Calculations on a neutral vacant Nb site (VNb) (next to 2 As and 4 P) in ordered NbAs0.25P0.75 [Pc, monoclinic] (supercell size: 32 atoms, reference: pure elements) with PBEsol yield a formation energy of 4.49 eV.

Calculations on a neutral Te vacancy in BaSrTe2 [R-3m] (28-atom cell, from the pure elements) with HSE06 (remark: doubtful: it includes the strain energy of another functional's geometry) yield a formation energy of 4.67 eV.

With r²SCAN, we obtain for a neutral vacant Hf site (VHf) (site 2 of 2) in Hf2N2Zr [R3m, rhombohedral] (supercell size: 35 atoms, reference: pure elements) a formation energy of 3.27 eV.

With r²SCAN, we obtain for neutral antisite Sn on the Ni sublattice (SnNi) in AuNi2Sn4 [R-3m, rhombohedral] (supercell size: 28 atoms, reference: pure elements) a formation energy of 2.51 eV.

Calculations on a neutral vacant Se site (VSe) in ordered PbSe0.25Te0.75 [C2/m, monoclinic] (supercell size: 48 atoms, reference: pure elements) with r²SCAN+rVV10 (remark: doubtful: it includes the strain energy of another functional's geometry) yield a formation energy of 2.74 eV.

Calculations on a neutral Pd vacancy (site 3 of 4) in Mn2Pd9Al [P4/mmm] (48-atom cell, from the pure elements) with N12 (remark: doubtful: it includes the strain energy of another functional's geometry) yield a formation energy of 1.84 eV.

Calculations on a neutral Ga-on-Al antisite in Sc2Ga5Al [Pbam] (32-atom cell, from the pure elements) with PBEsol yield a formation energy of -0.06 eV.

With MACE-MPA-0 (machine-learned potential), we obtain for a neutral Ge vacancy in Fe4CoGe2 [R-3m] (28-atom cell, from the pure elements) a formation energy of 1.49 eV.

With r²SCAN, we obtain for a neutral vacant Sc site (VSc) in IrRuScTa [F-43m, cubic] (supercell size: 32 atoms, reference: pure elements) a formation energy of 2.13 eV.

Calculations on a neutral vacant La site (VLa) in Cu4InLa [F-43m, cubic] (supercell size: 24 atoms, reference: pure elements) with PET-MAD-S 1.6 (machine-learned potential) yield a formation energy of 2.58 eV.

With MACE-MPA-0 (machine-learned potential), we obtain for a neutral O interstitial (O_i) in La3Sb2Sn [Immm, orthorhombic] (supercell size: 30 atoms, reference: pure elements) a formation energy of -3.86 eV.

With MACE-MPA-0 (machine-learned potential), we obtain for a neutral H interstitial (H_i) in GeMg3P4Rb2 [C222, orthorhombic] (supercell size: 30 atoms, reference: pure elements) a formation energy of 0.10 eV.

With HSE06, we obtain for the neutral Ga self-interstitial (Ga_i) in CaGa4Ti2 [I4/mmm, tetragonal] (supercell size: 28 atoms, reference: pure elements) (remark: doubtful: it includes the strain energy of another functional's geometry) a formation energy of 2.68 eV.

Calculations on neutral antisite Ti on the Nb sublattice (TiNb) in Nb2TiZn6 [P6/mmm, hexagonal] (supercell size: 27 atoms, reference: pure elements) with PBEsol yield a formation energy of -0.48 eV.

Calculations on neutral antisite Ca on the Pd sublattice (CaPd) (site 2 of 2) in Ca5GePd2 [Fmmm, orthorhombic] (supercell size: 32 atoms, reference: pure elements) with SCAN+rVV10 (remark: doubtful: it includes the strain energy of another functional's geometry) yield a formation energy of 3.48 eV.

With rVV10, we obtain for the neutral Te self-interstitial (Te_i) in 2H-NbTe2 [P6_3/mmc, hexagonal] (supercell size: 24 atoms, chemical potential limit: Te-rich) a formation energy of 2.13 eV.

Calculations on a neutral Ta vacancy (site 2 of 5) in HfTa7C8 [P2/m] (32-atom cell, from the pure elements) with SevenNet-l3i5 (machine-learned potential) yield a formation energy of 4.04 eV.

Calculations on a neutral O vacancy in CaCoTeO6 [P312] (27-atom cell, from the pure elements) with PBEsol yield a formation energy of 2.38 eV.

Calculations on a neutral C interstitial (C_i) in NbRh7 [Fm-3m, cubic] (supercell size: 32 atoms, chemical potential limit: Nb-rich) with PBEsol yield a formation energy of 0.77 eV.

Calculations on a neutral H interstitial (H_i) in GeSi5 [C222, orthorhombic] (supercell size: 48 atoms, chemical potential limit: Si-rich) with HSE06 (remark: doubtful: it includes the strain energy of another functional's geometry) yield a formation energy of 1.86 eV.

Calculations on a neutral vacant La site (VLa) (site 2 of 2) in CaLa3Se4 [Cmmm, orthorhombic] (supercell size: 32 atoms, reference: pure elements) with PET-OMat-S (machine-learned potential) yield a formation energy of 1.83 eV.

Calculations on a neutral vacant Se site (VSe) (site 2 of 3) in Mo2S3Se3W [P3m1, trigonal] (supercell size: 36 atoms, reference: pure elements) with LDA (remark: doubtful: it includes the strain energy of another functional's geometry) yield a formation energy of 3.01 eV.

With PBEsol, we obtain for a neutral vacant Ga site (VGa) in GaGeRu4Zn2 [P4/mmm, tetragonal] (supercell size: 32 atoms, reference: pure elements) a formation energy of 3.99 eV.

With HSE06, we obtain for a neutral H interstitial (H_i) in Hf6N7Zr [C2/m, monoclinic] (supercell size: 42 atoms, reference: pure elements) (remark: doubtful: it includes the strain energy of another functional's geometry) a formation energy of 1.31 eV.

With rVV10, we obtain for a neutral vacant W site (VW) (site 2 of 2) in MoTe8TiW2 [P3m1, trigonal] (supercell size: 36 atoms, reference: pure elements) a formation energy of 2.44 eV.

Calculations on the neutral As self-interstitial (As_i) in As2In6PSb3 [Cm, monoclinic] (supercell size: 24 atoms, reference: pure elements) with r²SCAN+D3(BJ) yield a formation energy of 2.22 eV.

With r²SCAN, we obtain for a neutral Ti vacancy in TiPt2Al [P4/mmm] (32-atom cell, from the pure elements) a formation energy of 2.00 eV.

With r²SCAN+SOC, we obtain for neutral antisite Si on the Ge sublattice (SiGe) (site 1 of 2) in ordered Ge0.125Si0.875 [R3m, rhombohedral] (supercell size: 48 atoms, chemical potential limit: Ge-rich) (remark: doubtful: it includes the strain energy of another functional's geometry) a formation energy of -0.05 eV.

Calculations on a neutral vacant Ba site (VBa) (site 2 of 2) in Ba3Hf2O9Zr [P-3m1, trigonal] (supercell size: 45 atoms, reference: pure elements) with r²SCAN yield a formation energy of 9.51 eV.

Calculations on a neutral vacant Ge site (VGe) in CaCoGe2Ni [I-4m2, tetragonal] (supercell size: 25 atoms, reference: pure elements) with r²SCAN yield a formation energy of 2.71 eV.

With HSE06, we obtain for a neutral vacant Cl site (VCl) in cubic perovskite Cl3MnTl (supercell size: 30 atoms, reference: pure elements) (remark: doubtful: it includes the strain energy of another functional's geometry) a formation energy of 4.01 eV.

With PBEsol, we obtain for neutral antisite In on the Ga sublattice (InGa) in AlAs4GaIn2 [P3m1, trigonal] (supercell size: 32 atoms, reference: pure elements) (remark: doubtful) a formation energy of 0.15 eV.